Simulation summary

Within r2SCAN + spin-orbit coupling, conduction-band electrons in wadeite-type Rb2TiSi3O9 (remark: The electrons are so heavy that they may hop rather than move in bands, which the calculation assumes) is found to have a Seebeck coefficient at 900 K (doping 1e+18 per cm³) of -860 μV/K, a Seebeck coefficient at 900 K (doping 1e+19 per cm³) of -662 μV/K, a Seebeck coefficient at 900 K (doping 1e+20 per cm³) of -463 μV/K and a Seebeck coefficient at 900 K (doping 1e+21 per cm³) of -262 μV/K.
Within HSE06 + spin-orbit coupling, conduction-band electrons in orthorhombic BaLaAuO3 (space group Cmcm) is found to have a Seebeck coefficient at 900 K (doping 1e+18 per cm³) of -673 μV/K, a Seebeck coefficient at 900 K (doping 1e+19 per cm³) of -475 μV/K, a Seebeck coefficient at 900 K (doping 1e+20 per cm³) of -276 μV/K and a Seebeck coefficient at 900 K (doping 1e+21 per cm³) of -85 μV/K.